When the reaction CHCHC(O)CHCCHC* + O* → CCHC(O)CHCCHC* + OH* on Ru(0001) is calculated with rev-vdW-DF2 (remark: this method missed its lab check), the barrier height from the separately adsorbed reactants is 1.44 eV.
We ran RPBE//rev-vdW-DF2 on the reaction Mo(CH2CHCH2)Cp(CO)2* + H* → Mo(CH2CHCH2)(CO)2* + CpH* on Mo(321) (remark: the barrier may be far too high, as the path may not begin at the reactant's lowest pose; only an estimate, as no saddle converged) and found that its barrier height from the separately adsorbed reactants is 2.12 eV.